{"compound": "hydroxylated monoclinic HfO2(-111), with 2.3 terminal OH and 2.3 bridging OH per nm²", "system": "N atom (bonded to 2 C and Si, and to Hf of the surface; one of 2 alike) of intact adsorbed SiH2(NEt2)2, coverage 0.57 per nm²", "method": "PBEsol ΔSCF on r2SCAN+rVV10 geometries", "remark": "its lab check passed, but had no case like this", "binding energy E_b of the nitrogen 1s level with respect to the vacuum level of the surface without adsorbates (calibrated to one measured line) [eV]": 402.99}
{"compound": "AlN(0001) with NH2 (θ = 3/4) and NH3 (θ = 1/4) coadsorbed on separate top-layer Al atoms", "system": "surface N atom (bonded to 2 H, N and Al; donating an H bond to N; 0.2 Å below the adsorbate-free surface's top heavy atom; one of 2 alike) beside reacted ClF3 (split into ClF2 (with no bond to the surface) and F (on H)), surface coverage 1.00 nm⁻²", "method": "PBEsol ΔSCF on r2SCAN+rVV10 geometries", "remark": "its lab check passed, but had no case like this; the slab has an unscreened polarization field; the slab's own field lowers the top's lines by roughly 0.55 eV against the substrate's; other products may be lower", "binding energy E_b of the nitrogen 1s level with respect to the vacuum level of the surface without adsorbates (calibrated to one measured line) [eV]": 403.56, "ΔE_B(N 1s) relative to the substrate line [eV]": 2.71}
{"compound": "bare Cu(100) slab", "system": "N atom (in C2H6N; bonded to 2 C, and to 2 Cu of the surface) of the adsorbed product of the step Ti(NMe2)4 → Ti(NMe2)3* + NMe2*, surface coverage 0.99 nm⁻²", "method": "RPBE ΔSCF on r2SCAN+rVV10 geometries", "remark": "its lab check passed, but had no case like this; the product may have lower forms", "BE(N 1s) relative to the Fermi edge with single-line experimental calibration [eV]": 397.88}
{"compound": "α-cristobalite SiO2(101) with 2.4 OSiMe3 and 2.4 OH per nm²", "system": "N atom (in a molecule with no bond to the surface; bonded to 2 H and C; accepting an H bond from O, donating 2 H bonds to O) of intact adsorbed (3-aminopropyl)triethoxysilane, coverage 0.61 per nm²", "method": "HSE06 ΔSCF on r2SCAN+rVV10 geometries", "remark": "its lab check passed, but had no case like this; one of several forms of this termination", "binding energy E_b of the nitrogen 1s level with respect to the vacuum level of the surface without adsorbates (calibrated to one measured line) [eV]": 403.95}